r2SCAN+D3(BJ) gives tetragonal intermetallic Rh₂ZnIn (P4/mmm) a formation energy from the elements of -0.52 eV per atom.

BLYP predicts that hexagonal tungsten molybdenum titanium carbide WMoTiC₃ (P6̄) (remark: doubtful: it includes the strain energy of another functional's geometry) has a formation energy from the elements of -0.18 eV per atom.

LDA predicts that triclinic Fe₄AsP₃Te₄ (P1) (remark: doubtful: it includes the strain energy of another functional's geometry) has a formation energy from the elements of -0.51 eV per atom.

HSE predicts that ZrPdAl (P63/mmc) (remark: doubtful: it includes the strain energy of another functional's geometry) has a formation energy from the elements of -0.80 eV per atom.

r2SCAN-L predicts that monoclinic SiSn (Cm) (remark: doubtful: it includes the strain energy of another functional's geometry) has a formation energy from the elements of 0.46 eV per atom.

GGA-PBEsol gives Yb2BiTe (R-3m) (remark: doubtful) a formation energy from the elements of -1.13 eV per atom.

r²SCAN predicts that rhombohedral Sn₃Ge₄S₃Se₄ (R3m) (remark: doubtful: it relaxed to a cell whose proportions differ from the given one's by over 8%) has a formation energy from the elements of -0.26 eV per atom.

optB86b-vdW gives monoclinic Ba₂Bi₂O₂Te₃ (C2/m) (remark: doubtful: it includes the strain energy of another functional's geometry) a formation energy from the elements of -1.50 eV per atom.

HSE gives orthorhombic intermetallic CaNiPt₂Al₂ (Cmmm) a formation energy from the elements of -1.00 eV per atom.

r2SCAN+D4 gives tetragonal potassium sodium selenide KNa₃Se₂ (P4̄m2) (remark: doubtful: it includes the strain energy of another functional's geometry) a formation energy from the elements of -1.22 eV per atom.

LDA gives orthorhombic intermetallic Ag₂Au (Immm) (remark: doubtful: it includes the strain energy of another functional's geometry) a formation energy from the elements of -0.02 eV per atom.

SG4 gives Ta2MoZn (P4/mmm) a formation energy from the elements of -0.07 eV per atom.

GGA-PBEsol predicts that ZrRhCo4 (F-43m) has a formation energy from the elements of -0.25 eV per atom.

WC predicts that CsNaLiLaI6 (R3) has a formation energy from the elements of -1.58 eV per atom.

HSE gives triclinic intermetallic AgAuSn₄Bi₆ (P1) a formation energy from the elements of 0.11 eV per atom.

MS2 gives rhombohedral cobalt nickel silicide Co₃NiSi₄ (R3) (remark: doubtful: it includes the strain energy of another functional's geometry) a formation energy from the elements of -0.42 eV per atom.

r²SCAN predicts that CsAlBiH (P3m1) has a formation energy from the elements of -0.38 eV per atom.

LDA predicts that hexagonal Li3Sb (P63/mmc) (remark: doubtful: it includes the strain energy of another functional's geometry) has a formation energy from the elements of -0.69 eV per atom.

r2SCAN+D3(BJ)-ATM gives monoclinic Cu₂Al₂Te₃Se (C2) a formation energy from the elements of -0.47 eV per atom.

r²SCAN gives monoclinic francium gold copper telluride FrAu₂CuTe₂ (C2/m) a formation energy from the elements of -0.43 eV per atom.

r²SCAN gives orthorhombic calcium zinc silicide CaZnSi (Imma) a formation energy from the elements of -0.32 eV per atom.

SCAN predicts that tetragonal SrFI (P4/nmm) (remark: doubtful: it includes the strain energy of another functional's geometry) has a formation energy from the elements of -3.21 eV per atom.

r2SCAN-L gives tetragonal intermetallic HfTa₃Nb₄ (P4/mmm) a formation energy from the elements of 0.04 eV per atom.

r²SCAN gives orthorhombic Cs₂MgZnAg₂Se₄ (C222) a formation energy from the elements of -1.01 eV per atom.

In experiments on Th3P4 (I-43d), the formation enthalpy is -273 kcal/mol (single crystal, 298 K). GGA-PBEsol predicts that Th3P4 (R-3m) has a formation energy from the elements of -1.17 eV per atom.

optB86b-vdW predicts that tetragonal intermetallic InAuCu₂Sn₈ (I4/mmm) (remark: doubtful: it includes the strain energy of another functional's geometry) has a formation energy from the elements of 0.01 eV per atom.

RPA@r2SCAN gives SrIn2P2 (R-3m) a formation energy from the elements of -0.73 eV per atom.

r2SCAN+D3(BJ) predicts that trigonal Cd₃Ga₃Te₂SeI₃ (P31m) has a formation energy from the elements of -0.55 eV per atom.

AM05 gives rhombohedral indium aluminum arsenide In₄AlAs₅ (R3m) a formation energy from the elements of -0.23 eV per atom.

rSCAN predicts that tetragonal NaRbK₂OI₂ (I4mm) has a formation energy from the elements of -1.51 eV per atom.

LAK predicts that monoclinic cesium sodium scandium selenide CsNa₂Sc₃Se₆ (Cm) (remark: doubtful: it includes the strain energy of another functional's geometry) has a formation energy from the elements of -1.68 eV per atom.

PET-OMAD-S (machine-learned potential) gives monoclinic intermetallic InAl₃Bi₄ (Cm) a formation energy from the elements of 0.10 eV per atom.